DFT results

At the harmonic transition-state theory on optB88-vdW//rev-vdW-DF2 level, the reaction NH3* + Br* → NH2* + HBr* on Mo/N-terminated β-Mo2N(001) (remark: the same calculation in rev-vdW-DF2 missed its lab check on barriers) shows a base-10 logarithm of the per-site reverse rate constant in s⁻¹ at 300 °C and unit coverages of 11.9. According to harmonic transition-state theory on RPBE//rev-vdW-DF2, the decomposition of surface-bound CH3C(O)CHO to surface-bound CH3C(O)CO and hydrogen adatom on Cu(111) has a base-10 logarithm of the per-site reverse rate constant in s⁻¹ at 300 °C and unit coverages of 8.2 and a base-10 logarithm of the reactive sticking coefficient at 300 °C of -13.6. According to harmonic transition-state theory on rev-vdW-DF2, the reaction acac* + H2O2* → Hacac* + OOH* on Rh(111) (Hacac: acetylacetone (enol), acac: acetylacetonate) (remark: this method missed its lab check on barriers; a bond is so stretched that an adsorbate may be little more than its pieces; the path may rise further; only an estimate, as no saddle converged) has a base-10 logarithm of the per-site reverse rate constant in s⁻¹ at 300 °C and unit coverages of 11.3. According to harmonic transition-state theory on rev-vdW-DF2, the reaction SiC* → C* + Si* on Co/Si-terminated CoSi(100) (remark: this method missed its lab check on barriers; the surface itself rearranges) has a base-10 logarithm of the per-site reverse rate constant in s⁻¹ at 300 °C and unit coverages of 9.9. According to harmonic transition-state theory on RPBE//rev-vdW-DF2, the reaction NbCp(CO)4* → NbCp(CO)3* + CO* on Si-terminated NbSi2(10-12) (remark: the surface itself rearranges) has a base-10 logarithm of the per-site reverse rate constant in s⁻¹ at 300 °C and unit coverages of -3.1. According to harmonic transition-state theory on optB88-vdW//rev-vdW-DF2, the rearrangement of Ti(NH)F3* into Ti(HF)NF2* on the N/Ti termination of TiN(100) (remark: the same calculation in rev-vdW-DF2 missed its lab check on barriers; a bond is so stretched that an adsorbate may be little more than its pieces) has a log10 of the reverse rate coefficient in s⁻¹ at 300 °C of 11.8. According to harmonic transition-state theory on optB88-vdW//rev-vdW-DF2, the reaction SiCl* → Cl* + Si* on Si-terminated tetragonal MoSi2(112) precovered with 4.8 Si per nm² (1.24 nm² cell) (remark: the same calculation in rev-vdW-DF2 missed its lab check on clean surfaces' barriers; an adsorbed state may be short-lived; the barrier may be far too high, as the path may not begin at the reactant's lowest pose; the surface itself rearranges; a lower path, on which other bonds change too, may exist) has a base-10 logarithm of the per-site reverse rate constant in s⁻¹ at 300 °C and unit coverages of 3.1. According to harmonic transition-state theory on RPBE//rev-vdW-DF2, the reaction HCO* → CH* + O* on Si-terminated PtSi(011) (axes b < a < c) (remark: the surface itself rearranges) has a base-10 logarithm of the per-site reverse rate constant in s⁻¹ at 300 °C and unit coverages of 4.3. According to harmonic transition-state theory on r²SCAN+rVV10//rev-vdW-DF2, the reaction Ni(acac)2* → Ni(acac)* + acac* on Ni/Si-terminated NiSi(111) (acac: acetylacetonate) (remark: the same calculation in rev-vdW-DF2 missed its lab check on barriers; DFT didn't follow the whole path) has a base-10 logarithm of the per-site reverse rate constant in s⁻¹ at 300 °C and unit coverages of -10.6 and a base-10 logarithm of the reactive sticking coefficient at 300 °C of 0.0. According to harmonic transition-state theory on RPBE//rev-vdW-DF2, the surface reaction SiCl2F2(ads) → SiCl2F(ads) + F(ads) on C49-TiSi2(021) with Si termination (lattice parameters a < c < b) has a base-10 logarithm of the per-site reverse rate constant in s⁻¹ at 300 °C and unit coverages of 1.4 and a base-10 logarithm of the reactive sticking coefficient at 300 °C of -15.5. According to harmonic transition-state theory on RPBE//rev-vdW-DF2, cyclo[CH2CH2CH2CH2CH2]* → cyclo[CH2CH2CH2CH2CH]* + H* on Ru(10-11) has a base-10 logarithm of the per-site reverse rate constant in s⁻¹ at 300 °C and unit coverages of 7.4 and a base-10 logarithm of the reactive sticking coefficient at 300 °C of -11.1. At the harmonic transition-state theory on optB88-vdW//rev-vdW-DF2 level, the reaction CH3CH2C(O)CHCHCHCH* + O* → CH3CHC(O)CHCHCHCH* + OH* on Ni(111) (remark: the same calculation in rev-vdW-DF2 missed its lab check on barriers; close to its periodic image, so may depend on the cell's size; the barrier may be too low, as DFT didn't follow the whole path) shows a base-10 logarithm of the per-site reverse rate constant in s⁻¹ at 300 °C and unit coverages of 7.2. According to harmonic transition-state theory on rev-vdW-DF2, loss of one H from BH2OC(CF3)(CHC(CF3)(O))* to form BHOC(CF3)(CHC(CF3)(O))* and H* on iridium (111) (remark: this method missed its lab check on barriers; the saddle has no imaginary mode on a rigid slab; the barrier may be too low, as DFT didn't follow the whole path; the barrier may be far too high, as the path may not begin at the reactant's lowest pose) has a base-10 logarithm of the per-site reverse rate constant in s⁻¹ at 300 °C and unit coverages of 5.7 and a base-10 logarithm of the reactive sticking coefficient at 300 °C of 0.0. According to harmonic transition-state theory on optB88-vdW//rev-vdW-DF2, the reaction Cu(P(CH3)3)(acac)* + H* → Cu(P(CH3)3)* + Hacac* on Al-terminated θ-CuAl2(001) (Hacac: acetylacetone (enol), acac: acetylacetonate) (remark: the same calculation in rev-vdW-DF2 missed its lab check on barriers; the barrier may be far too high, as the path may not begin at the reactant's lowest pose; probably too high; only an estimate, as no saddle converged) has a base-10 logarithm of the per-site reverse rate constant in s⁻¹ at 300 °C and unit coverages of 3.1. At the harmonic transition-state theory on r²SCAN+rVV10//rev-vdW-DF2 level, the reaction Al(MeCp)I* → AlI* + (MeCp)* on Al/Sc-terminated Al3Sc(111) (remark: the same calculation in rev-vdW-DF2 missed its lab check on barriers) shows a base-10 logarithm of the per-site reverse rate constant in s⁻¹ at 300 °C and unit coverages of 6.5. According to harmonic transition-state theory on optB88-vdW//rev-vdW-DF2, the reaction MoH((CH3)3CN)2Cl* + H* → Mo((CH3)3CN)2Cl* + H2* on Mo(110) (remark: the same calculation in rev-vdW-DF2 missed its lab check on barriers; probably too high; only an estimate, as no saddle converged; further bonds break past the saddle) has a base-10 logarithm of the per-site reverse rate constant in s⁻¹ at 300 °C and unit coverages of 12.1. According to harmonic transition-state theory on RPBE//rev-vdW-DF2, the reaction CH3C* → CH3* + C* on Sc/Si-terminated ScSi(010) (axes c < a < b) (remark: the program warned about an electronic state) has a base-10 logarithm of the per-site reverse rate constant in s⁻¹ at 300 °C and unit coverages of 3.6. According to harmonic transition-state theory on r²SCAN+rVV10//rev-vdW-DF2, the elementary step CH3C(CH2)NCHCNC* → CH3C(CH2)NCHC* + CN* on Ni-terminated δ-phase Ni2Si(100) (b < a < c setting) (remark: the same calculation in rev-vdW-DF2 missed its lab check on barriers; the surface itself rearranges) has a base-10 logarithm of the per-site reverse rate constant in s⁻¹ at 300 °C and unit coverages of 0.9. At the harmonic transition-state theory on r²SCAN+rVV10//rev-vdW-DF2 level, the reaction Co(CH2CHCH2)(CO)3* → Co(CO)3* + CH2CHCH2* on Si-terminated CoSi2(111) (remark: the same calculation in rev-vdW-DF2 missed its lab check on barriers; DFT didn't follow the whole path) shows a base-10 logarithm of the per-site reverse rate constant in s⁻¹ at 300 °C and unit coverages of -11.4 and a base-10 logarithm of the reactive sticking coefficient at 300 °C of -7.3. At the harmonic transition-state theory on optB88-vdW//rev-vdW-DF2 level, the surface reaction Al(CH3)2Cl* + TiCl4* ⟶ Al(CH3)2Cl2* + TiCl3* on the Al-terminated Al3Ti(110) slab (remark: the same calculation in rev-vdW-DF2 missed its lab check on barriers; close to its periodic image, so may depend on the cell's size) shows a base-10 logarithm of the per-site reverse rate constant in s⁻¹ at 300 °C and unit coverages of 3.8. At the harmonic transition-state theory on RPBE//rev-vdW-DF2 level, the reaction C6H6* → cyclo[CCHCHCHCHCH]* + H* on Si-terminated Mo3Si(110) shows a base-10 logarithm of the per-site reverse rate constant in s⁻¹ at 300 °C and unit coverages of 11.2 and a base-10 logarithm of the reactive sticking coefficient at 300 °C of -13.7. At the harmonic transition-state theory on rev-vdW-DF2 level, the reaction of adsorbed NH with adsorbed O to give adsorbed OH and adsorbed N on the Si-terminated (111) surface of NiSi2 (remark: this method missed its lab check on barriers; a lower minimum than the products' lies just after the saddle) shows a base-10 logarithm of the per-site reverse rate constant in s⁻¹ at 300 °C and unit coverages of 12.0. At the harmonic transition-state theory on RPBE//rev-vdW-DF2 level, the bond scission of adsorbed SiI2OH that gives SiI2* and OH* on Si-terminated WSi2(112) with the tetragonal crystal structure (remark: a pose with a barely broken bond is lower; no saddle, as the path falls straight to the products) shows a base-10 logarithm of the per-site reverse rate constant in s⁻¹ at 300 °C and unit coverages of 8.6. According to harmonic transition-state theory on RPBE//rev-vdW-DF2, cyclo[CH(SiH3)CHCHCHCH](ads) → C5H5(ads) + SiH3(ads) over Si-terminated TaSi2 (10-12) has a base-10 logarithm of the per-site reverse rate constant in s⁻¹ at 300 °C and unit coverages of 6.7 and a base-10 logarithm of the reactive sticking coefficient at 300 °C of -8.2. At the harmonic transition-state theory on optB88-vdW//rev-vdW-DF2 level, the elementary step CH3OH* + F* → CH3O* + HF* on W(110) (remark: the same calculation in rev-vdW-DF2 missed its lab check on barriers) shows a base-10 logarithm of the per-site reverse rate constant in s⁻¹ at 300 °C and unit coverages of 10.1. At the harmonic transition-state theory on r²SCAN+rVV10//rev-vdW-DF2 level, the reaction Ti(CH3NCH2)* → Ti* + CH3NCH2* on Al-terminated γ-TiAl(110) (remark: the same calculation in rev-vdW-DF2 missed its lab check on barriers; the energy of spin polarization is rev-vdW-DF2's; the surface itself rearranges; a much lower path may exist; the slab's lower magnetic state isn't used) shows a base-10 logarithm of the per-site reverse rate constant in s⁻¹ at 300 °C and unit coverages of 6.4. At the harmonic transition-state theory on rev-vdW-DF2 level, the reaction Si3H8* + Br* → SiH3SiH2SiH2* + HBr* on Si-terminated ZrSi2(021) (axes c < a < b) (remark: this method missed its lab check on barriers) shows a base-10 logarithm of the per-site reverse rate constant in s⁻¹ at 300 °C and unit coverages of 3.3. According to harmonic transition-state theory on rev-vdW-DF2, NH3* → NH2* + H* on the Al-terminated Al3Ta(110) surface (remark: this method missed its lab check on barriers; a lower minimum than the products' lies just after the saddle) has a base-10 logarithm of the per-site reverse rate constant in s⁻¹ at 300 °C and unit coverages of 1.3. At the harmonic transition-state theory on r²SCAN+rVV10//rev-vdW-DF2 level, the IrCl3(a) + SiI3(a) → IrCl2(a) + SiClI3(a) step at the silicon-terminated (011) plane of IrSi (indexed with b < a < c) (remark: the same calculation in rev-vdW-DF2 missed its lab check on barriers; a lower path, on which other bonds change too, may exist; the barrier may be far too high, as the path may not begin at the reactant's lowest pose; further bonds break past the saddle) shows a base-10 logarithm of the per-site reverse rate constant in s⁻¹ at 300 °C and unit coverages of 9.8. According to harmonic transition-state theory on RPBE//rev-vdW-DF2, the surface reaction Al(CH3)3Cl_ads → Al(CH3)2Cl_ads + CH3_ads at the Al/Rh-terminated (110) surface of RhAl has a base-10 logarithm of the per-site reverse rate constant in s⁻¹ at 300 °C and unit coverages of 5.9.